r2SCAN meta-GGA run on CuGaSSe (Cc), neutral V_{Se}, 32-atom supercell at +0.75% (001) epitaxial strain ({001} in tetragonal indexing), pure-element chemical potentials finished: formation energy = 2.68 eV